AuCu3-type YIn3 [Pm-3m] by DFT (PBEsol) → bulk modulus B 63 GPa
MoSi₆W₂ [C2/m], +0.75% biaxial strain in the (001) plane by PET-MAD-S 1.6 (machine-learned potential) → volume 13.5 Å³/atom